Computed values

Calculations on delta3-MoN with HSE06 yield a density of states within about 0.4 eV of the Fermi energy of 0.265 states/eV per atom.
Calculations on MnCd3O4 [Pmmm] with MS-PBEl yield a density of states within about 0.4 eV of the Fermi energy of 0.095 states/eV per atom and a maximum local spin moment of 4.469 Bohr magnetons.
With HISS, we obtain for HfTa2Nb3N6 [P-6m2] a density of states within about 0.4 eV of the Fermi energy of 0.126 states/eV per atom.
With PBEsol, we obtain for PtSe [P42/mmc] a density of states within about 0.4 eV of the Fermi energy of 0.300 states/eV per atom, an isotropic shear modulus μ (Hill approximation) of 23.08 GPa, an E_Hill of 65.07 GPa, an elastic tensor component C11 of 164.2 GPa, an elastic tensor component C12 of 56.87 GPa and an elastic tensor component C13 of 114.8 GPa.